r2SCAN+rVV10 gives the reaction RuO4 → RuO4 (which only trades O with the surface, and is left with no bond to it) on chlorine-functionalized SiO2(101) in the α-cristobalite phase with 4.9 Cl per nm² (1.63 nm² cell) (remark: not checked against measurements; a product has no bond to the surface, and might desorb; other bonds change too) an energy change of reaction from isolated reactants to adsorbed products of -0.35 eV.
transition-state theory on r2SCAN+rVV10 predicts that the reaction C2H5S2* → C2H4S + SH* at a full inhibitor layer of 1,2-ethanedithiol (bound by ethanedithiol → C2H5S2* + ½ H2; 6.1 per nm²) on bare Cu(111) (1.48 nm² cell) (remark: this method missed its lab check on layers' densities and losses; its electronic state is in doubt; with estimated vibrations) has an Arrhenius parameter E_a for the forward rate constant at 250 °C of 1.72 eV, a forward Arrhenius parameter lg(A/s⁻¹) at 250 °C of 13.3, a common logarithm of the forward-reaction rate coefficient in s⁻¹ at 250 °C of -3.3 and a log10 k_r (reverse reaction, k_r in s⁻¹) at 250 °C of 6.2.